Computed values

Q: What does r2SCAN+rVV10 give for orthorhombic BiInO₃ (110) grown on cubic CaSe (100)?
A: The work of separation is 0.63 J/m², the shortest distance across is 2.26 Å and the interface dipole is -0.26 eV.

Q: What does r2SCAN+rVV10 with HSE06 band edges give for fcc Rh (110) on top of pyrite-type RuTe₂ (110) (remark: this method failed a lab check: a barrier's change between two metals on one substrate)?
A: The electron barrier is -0.12 eV and the hole barrier is 0.83 eV.